Simulation summary

Formula; Symmetry; System; Functional; Remark; Result; observed
O6SrTa2; P4/mmm; (001) in-plane biaxial strain of +2%; r2SCANh; -; "computed direct gap Eg,dir 4.004 eV; median energy of optical transitions 8.203 eV"; unstrained O6SrTa2 (orthorhombic, Pnma): band gap 4.4 eV
Ga2InN5Sc2; P-1; -; DFT (PBEsol); -; computed direct gap Eg,dir 1.947 eV; -
AsBCaO5; P3121; -; r2SCAN0; -; computed direct gap Eg,dir 6.342 eV; -
CaS2; Pna21; -; DD-r2SCANH; -; computed direct gap Eg,dir 3.628 eV; -
TiZr2S5Se; Cm; -; M05-2X; -; computed direct gap Eg,dir 3.782 eV; -
GeI4Tl2; I4/mmm; -; hybrid DFT (HSE06); -; computed direct gap Eg,dir 0.940 eV; -
cubic Br3CsPb; Pm-3m; -4.5% [001] uniaxial strain; DFT-LDA; -; computed direct gap Eg,dir 1.069 eV; -
Ga3In4P6Sb; R3m; -; hybrid DFT (HSE06); -; computed direct gap Eg,dir 0.388 eV; -
CaCdOS; P63mc; +1% [0001] uniaxial strain; MN12-SX; -; computed direct gap Eg,dir 2.651 eV; -
BiCs2F6Rb; Fm-3m; -; hybrid DFT (HSE06); -; computed direct gap Eg,dir 6.252 eV; -
ordered Sn0.5Si0.375Ge0.125; P3m1; (0001) in-plane biaxial strain of +0.75%; BEEF-vdW; doubtful: the gap is so narrow that the bands may be crossed or inverted; computed direct gap Eg,dir 0.071 eV; -
ordered Hf0.5Zr0.5O2; I41/a; -; PBE0@PBE; -; computed direct gap Eg,dir 7.035 eV; -